{"formula": "SiCl4 adsorbed on clean cubic TaN(100) (distorted)", "case": "associative (non-dissociative) adsorption at 0.65 nm⁻²", "xc": "r2SCAN+rVV10", "remark": "partly dissociated, with a bond stretched by over 18%; the thin slab distorts; the surface is metastable, as it has a lower form; at best metastable, as a reacted form is lower in r2SCAN+rVV10", "shortest bond from adsorbate Si to surface Ta [Å]": 2.80, "shortest bond from adsorbate Cl to surface Ta [Å]": 2.50, "largest change in Si-Cl bond length on adsorption [Å]": 0.475}
{"formula": "SiH4 on the bare tantalum (110) surface", "case": "coverage 0.81 per nm², reacted: split into SiH (on Ta) and 3 × H (on Ta), 3 Si-H bonds opened", "xc": "rev-vdW-DF2", "shortest bond from adsorbate Si to surface Ta [Å]": 2.54}
{"formula": "cyclo[CH(SiCl)CHCHCHCH] adsorbed on Si-terminated TaSi2(10-12)", "xc": "rev-vdW-DF2", "shortest bond from adsorbate Si to surface Ta [Å]": 2.63, "shortest bond from adsorbate Si to surface Si [Å]": 2.67, "shortest bond from adsorbate C to surface Si [Å]": 1.93, "shortest bond from adsorbate C to surface Ta [Å]": 2.77, "Cl-Si bond length within the adsorbate [Å]": 2.16, "Si-C bond length within the adsorbate [Å]": 1.95}